Calculated properties

## HfO2, tetragonal, S.G. P42/nmc, cation sites 3.12% Si and 3.12% Ce, fully relaxed, single Hf30SiCeO64 SQS
DFT-r2SCAN results
remark: not checked against measurements; the tetragonal cell is distorted, and is tetragonal only on average
minimum pseudocubic lattice parameter: 5.065 Å
intermediate pseudo-cubic cell parameter: 5.088 Å
longest cell edge in the pseudocubic setting: 5.222 Å

## tetragonal P42/nmc ZrO2 in which N replaces 1.56% and Cl replaces 1.56% of the anions, no external stress, supercell composition Zr32O62NCl
DFT (LDA) results
remark: not checked against measurements
minimum pseudocubic lattice parameter: 5.059 Å
intermediate pseudo-cubic cell parameter: 5.064 Å
longest cell edge in the pseudocubic setting: 5.154 Å

## monoclinic (P21/c) ZrO2 with S on 1.56% of the anion sites, stress-free, Zr32O63S cell
DFT-r2SCAN results
remark: not checked against measurements
minimum pseudocubic lattice parameter: 5.156 Å
intermediate pseudo-cubic cell parameter: 5.266 Å
longest cell edge in the pseudocubic setting: 5.294 Å

## monoclinic ZrO2, space group P21/c, with Zn on 6.25% and Mo on 6.25% of cation sites, fully relaxed, single Zr28Zn2Mo2O64 SQS
r2SCAN+rVV10 results
remark: not checked against measurements
minimum pseudocubic lattice parameter: 5.106 Å
intermediate pseudo-cubic cell parameter: 5.211 Å
longest cell edge in the pseudocubic setting: 5.270 Å

## La-substituted Pbca HfO2 (antipolar orthorhombic), La/(all cations) = 6.25%, compensating O vacancy site fraction = 1.56%, ε_xx = ε_yy = -3% referred to the polar phase's (111) plane, this phase's own lowest-energy orientation, one SQS realization, Hf30La2O63
DFT (LDA) results
remark: not checked against measurements
minimum pseudocubic lattice parameter: 4.922 Å
intermediate pseudo-cubic cell parameter: 4.984 Å
longest cell edge in the pseudocubic setting: 5.151 Å

## Ga-substituted polar orthorhombic Hf0.5Zr0.5O2 with Ga on 12.5% of cation sites and 3.12% of the O sites vacant to compensate it, ε_xx = ε_yy = -2% referred to the polar phase's (001) plane, this phase's own lowest-energy orientation, one SQS realization, Hf14Zr14Ga4O62
r2SCAN+rVV10 results
remark: not checked against measurements
minimum pseudocubic lattice parameter: 4.915 Å
intermediate pseudo-cubic cell parameter: 5.146 Å
longest cell edge in the pseudocubic setting: 5.271 Å

## Gd-substituted polar orthorhombic Hf0.5Zr0.5O2 with Gd on 12.5% of cation sites and 3.12% of the O sites vacant to compensate it, ε_xx = ε_yy = 0% referred to the polar phase's (111) plane, this phase's own lowest-energy orientation, one SQS realization, Hf14Zr14Gd4O62
DFT-PBEsol results
remark: not checked against measurements
minimum pseudocubic lattice parameter: 5.088 Å
intermediate pseudo-cubic cell parameter: 5.136 Å
longest cell edge in the pseudocubic setting: 5.251 Å

## Gd-substituted Pbca HfO2 (antipolar orthorhombic), Gd/(all cations) = 6.25%, compensating O vacancy site fraction = 1.56%, ε_xx = ε_yy = 0% referred to the polar phase's (001) plane, this phase's own lowest-energy orientation, one SQS realization, Hf30Gd2O63
DFT-PBEsol results
remark: not checked against measurements
minimum pseudocubic lattice parameter: 5.036 Å
intermediate pseudo-cubic cell parameter: 5.066 Å
longest cell edge in the pseudocubic setting: 5.247 Å